Simulation summary

Within PBEsol, MgTa2O6 (Amm2) is found to have a total (electronic + ionic) dielectric constant of 6.3. Experimentally, MgTa2O6 (P42/mnm) has a static permittivity of 30.3 (ceramic, at microwave frequency).

Within r2SCAN, ZnGaAsS (R3m, #160) (biaxial ε$_∥$ = +1.5%, (0001) plane) is found to have a computed direct gap E$_g$,dir of 1.432 eV.

RhNi$_2$Al$_3$ (P4/mmm, #123) was studied in PBEsol, where its ΔE$_f$ equals -0.80 eV atom⁻¹.

Within r2SCAN, MgMoSe$_4$ (P2/c, #13) is found to have a ΔE$_f$ of -0.55 eV atom⁻¹.

NaLiCdO$_2$ (C2/m, #12) was studied in MACE-MPA-0 (machine-learned potential), where its lowest Γ-point phonon frequency excluding acoustic modes (imaginary reported as negative) equals 56.14 cm⁻¹.

Within r2SCAN, Ba$_6$BiSb$_2$Br$_3$ (C2/m, #12) (remark: doubtful) is found to have a ⟨ε$_∞$⟩ of 5.982 and an orientationally averaged refractive index in the long-wavelength limit of 2.446.

Ta$_2$SiGe (Amm2, #38) was studied in r2SCAN, where its crystal density equals 12.15 g/cm^3, its ⟨d$_{NN}$⟩ equals 2.528 Å, its lattice constant a equals 3.905 Å, its b lattice parameter equals 3.476 Å, its unit cell dimension c equals 9.317 Å and its average nearest-neighbor distance at the 7-coordinate Ta site equals 2.670 Å.

Within PBEsol, ScTaO$_4$ (P2$_1$/c, #14) is found to have a ΔE$_f$ of -3.26 eV atom⁻¹.

Within HSE06, anti-NiAs-type NbN (uniaxial [0001] strain of +1.6%, laterally clamped) (remark: without LO-TO splitting) is found to have a highest-frequency Γ mode without LO–TO splitting of 672 cm⁻¹.

Within HSE06, LiTi$_2$C (R3m, #160) is found to have a computed electronic band gap of 0.00 eV.

Within PBEsol, LiVSe$_3$ (Cm, #8) (remark: doubtful: it relaxed to a cell whose proportions differ from the given one's by over 8%) is found to have a computed electronic band gap of 0.54 eV.

K$_6$OTe$_2$ (Fm$\bar{3}$m, #225) was studied in r2SCAN, where its computed direct gap E$_g$,dir equals 1.797 eV.

Within BLYP, BaYF$_5$ (P4/mmm, #123) (biaxial ε$_∥$ = -2.25%, (001) plane) is found to have a computed electronic band gap of 6.46 eV.

Ga$_3$N$_2$As (P3m1, #156) (biaxial ε$_∥$ = +2%, (10$\bar{1}$0) plane) was studied in PBEsol, where its computed electronic band gap equals 0.00 eV.

Within PBEsol, HfTiSi (Ima2, #46) (remark: without LO-TO splitting) is found to have a highest-frequency Γ mode without LO–TO splitting of 401 cm⁻¹.

Within HSE06, LaSn$_2$ (I4$_1$/amd, #141) is found to have a lowest Γ-point phonon frequency excluding acoustic modes (imaginary reported as negative) of 22.17 cm⁻¹.

SrCa3Zn2 (P4mm) was studied in r2SCAN, where its volume equals 32.0 Å3/atom.

Within HSE06, LaSnSiSb (Pmmm, #47) (remark: doubtful: the cell and its end members may not have kept one structure) is found to have a LaSn$_2$Sb–LaSi$_2$Sb mixing energy (P4/mmm endmembers as reference) of 28.80 meV per atom.

Within r2SCAN, RbNa2CuSe2 (I4mm) is found to have a strong optical absorption onset E$_{onset}$ at 10 μm⁻¹ of 3.468 eV, a reflectance R at λ = 589 nm of 12.95 %, an index of refraction n for 589 nm light of 2.124, an extinction coefficient κ (λ = 589 nm) of 0.000, an index of refraction n for 193 nm light of 1.344 and an extinction coefficient κ (λ = 193 nm) of 1.258.

Within PET-MAD-S 1.6 (machine-learned potential), FrPtF6 (R-3m) (-1% biaxial strain in the (0001) plane) (remark: doubtful: it relaxed to a cell whose proportions differ from the given one's by over 8%; without LO-TO splitting) is found to have a highest-frequency Γ mode without LO–TO splitting of 631 cm⁻¹.

Within PBEsol, Sc$_2$Cd$_2$C (R$\bar{3}$m, #166) is found to have an electron-phonon resistivity at 300 K of 27.3 μΩ cm.

Within BEEF-vdW, Zr$_2$SSe$_3$ (P$\bar{3}$m1, #164) is found to have a hole conductivity effective mass (directional harmonic mean) of 0.294 m_0, a Hill shear modulus of 14.66 GPa, a modulus of elasticity (Hill average) of 35.86 GPa, a C11 of 101.7 GPa and a C12 of 19.85 GPa.

Within DD-RSH-CAM, BaPdF$_6$ (Fm$\bar{3}$m, #225) is found to have a computed direct gap E$_g$,dir of 9.100 eV.

Au$_2$GeS$_3$ (Cc, #9) was studied in GW (G0W0 from r²SCAN), where its computed electronic band gap equals 0.88 eV.

Within PBEsol, NiGeO$_3$ (R3c, #161) (constrained to the NiSnO$_3$ lattice) is found to have an electronic density of states near the Fermi level (within about 0.2 eV) of 0.157 states/eV per atom, a spin polarization near E$_F$ of 78.55 % and a largest atomic spin magnetic moment of 1.565 μ_B.

BaSrNi$_2$Ru$_2$Ge$_4$ (C222, #21) was studied in PBEsol, where its ΔE$_f$ equals -0.49 eV atom⁻¹.

CdSiF6 (Fm-3m) was studied in AM05, where its lowest Γ-point phonon frequency excluding acoustic modes (imaginary reported as negative) equals -54.97 cm⁻¹, its ⟨ε$_∞$⟩ equals 1.969, its orientationally averaged refractive index in the long-wavelength limit equals 1.403 and its signed birefringence (n$_ε$ − n$_ω$) equals 0.000.

SiGe (R$\bar{3}$m, #166) ((0001) in-plane biaxial strain of +1.5%, no out-of-plane cell relaxation) was studied in MACE-MPA-0 (machine-learned potential), where its E$_{strained}$ − E$_{unstrained}$ equals 5.749 meV per atom and its average in-plane stress (tensile positive) equals 2.731 GPa.

Ti$_2$Pt$_3$ (C2/m, #12) was studied in r2SCAN, where its crystal density equals 14.72 g/cm^3, its ⟨d$_{NN}$⟩ equals 2.680 Å, its lattice constant a equals 8.745 Å, its b lattice parameter equals 3.894 Å, its unit cell dimension c equals 6.121 Å and its β (conventional cell) equals 132.5 deg.

InSnSb (F-43m) was studied in PBEsol+D3, where its ΔE$_f$ equals 0.17 eV atom⁻¹.

Within B3PW91, Pb$_3$Sn$_3$S$_4$Se$_2$ (P3m1, #156) is found to have a computed direct gap E$_g$,dir of 0.874 eV.

CoPdAg2In (P3m1) (+1.6% biaxial strain in the (0001) plane) was studied in TASK, where its net spin moment equals 0.45 μB/atom.